First-principles data

Task: estimate the DFT (PBEsol) result for the (11-20) WC-type niobium nitride surface (8.8 Å thin film).
Answer: mean nearest-neighbour distance 2.142 angstrom, height difference between the highest and lowest nuclei in the film 7.152 angstrom and closest atom–atom distance 2.043 angstrom

Q: What does DFT (PBEsol) give for the (11-20) surface of In2AlP2Sb [P-3m1] (3.8 Å film)?
A: The ionization potential (IP) is 4.64 eV.

Task: estimate the DFT (PBE) result for a neutral Ge vacancy defect (site 1 of 2) in MgZnGe2O6 [No. 146] (simulation box of 40 atoms).
Answer: net spin magnetic moment per cell 4.001 μB and highest spin magnetic moment among all atomic sites 0.461 μB

Task: estimate the revPBE+D3(BJ) result for the (010) GeSiO4 surface [No. 14] (8.7 Å thin film).
Answer: electron affinity χ 5.30 eV

Task: estimate the PET-MAD-S 1.6 (machine-learned potential) result for a neutral native S interstitial in galena (lead sulfide) [No. 225] (32-atom supercell, Pb-rich conditions).
Answer: E_form 3.15 eV

Task: estimate the DFT (PBE) result for the (110) L10 NiPt surface (9.6 Å thin film).
Answer: net magnetization 0.55 μB per atom

Task: estimate the PET-OMAD-S (machine-learned potential) result for Pd4SnPbGe2 [No. 9].
Answer: modulus of rigidity (Hill average) 37.46 GPa, isotropic Young's modulus in the Voigt–Reuss–Hill (VRH) scheme 101.5 GPa, ω_max(Γ) of the simulation cell 232.6 cm-1, Pd2SnGe–Pd2PbGe mixing energy (Pmn21 endmembers as reference) 0.705 meV atom⁻¹, Hill-averaged Poisson ratio 0.354 and isotropic aggregate V_P 3.979 km s⁻¹

Q: What does r2SCAN+D3(BJ) give for a two-dimensional structure of BiSbTe3 [No. 12] (2-layer stack)?
A: The m_e* is 0.10 m₀.